Formula & Space group & Case & Theory & Remark & Result \\
\hline
Ca$_2$Pt$_4$ZnSn$_3$ & P$\bar{4}$m2 & neutral Sn-site vacancy (4-fold site), 30-atom cell, from the pure elements & DFT (PBEsol) & - & E$_f$ 2.17 eV \\
RhPoBr & C2/m & two-dimensional (2D) nanosheet, 2 layers & PET-MAD-S 1.6+D3(BJ) (machine-learned potential) & - & cleaving energy 0.46 J m⁻² \\
Pd3NiSiGe3 & Pm & - & PET-OMat-S (machine-learned potential) & - & E$_{form}$ -0.41 eV/atom \\
FeAl$_6$Ge$_2$ & P$\bar{6}$2m & (10$\bar{1}$0) surface, 5.8 Å film & r2SCAN+rVV10 & - & WF 4.17 eV \\
MnNi$_3$ & I4/mmm & - & DFT (r2SCAN) & not the ground state; doubtful: two programs disagree under PBEsol & DOS spin polarization near E$_F$ -55.36 % \\
Hf5Ga2C3 & C2/m & neutral C vacancy (site 1 of 2), 30-atom cell & hybrid DFT (HSE06) & - & DOS within ~0.4 eV of E$_F$ 0.264 states/eV per atom \\
D024 TiPt$_3$ & P6$_3$/mmc & W incorporated on the Ti sublattice (site 1 of 2), 1 in 8 & DFT (r2SCAN) & - & lattice parameter a 5.543 Å; c-axis lattice parameter 9.081 Å; mean distance between the dopant and its 12 nearest neighbours 2.771 Å; lattice volume change on a per-atom basis 0.194 % \\
Rb$_2$VF$_2$Cl$_4$ & C2/m & - & hybrid DFT (HSE06) & - & magnetic moment per atom 0.11 μB per atom \\
ZrRhCuSi$_2$ & I$\bar{4}$m2 & (100) surface, 7.5 Å film & HISS & doubtful: it includes the strain energy of another functional's geometry & surface energy 2.34 J m⁻² \\
HfZrS$_2$Se$_2$ & Cm & two-dimensional (2D) nanosheet, 3 layers & HSE06+D3 & doubtful: the step to a band edge, which was taken from another method's bands, may not hold here & electron affinity (EA) 4.93 eV \\
InGa3BP5 & R3m & (11-20) surface, 7.6 Å film & r2SCAN+SOC & doubtful: it includes the strain energy of another functional's geometry & surface energy 0.60 J m⁻² \\
Y$_2$PTe & R$\bar{3}$m & (11$\bar{2}$0) surface, 8.1 Å film & PET-OMAD-S (machine-learned potential) & - & surface energy 1.20 J m⁻² \\
perovskite rubidium manganese fluoride & Pm$\bar{3}$m & - & PBEsol+U & not the ground state & magnetic moment per atom 1.00 μB per atom \\
La2Pt5Zn5 & Pmmm & neutral La vacancy (next to 10 Pt and 8 Zn), 24-atom cell, from the pure elements & BEEF-vdW & doubtful: it includes the strain energy of another functional's geometry & E$_f$ 4.20 eV \\
NbS$_2$H & R3m & two-dimensional (2D) nanosheet, 2 layers & r2SCAN+D3(BJ) & - & electron affinity (EA) 4.34 eV \\
MnCu$_3$Te$_4$ & P$\bar{4}$3m & - & DFT (r2SCAN) & doubtful & E$_{form}$ -0.21 eV/atom \\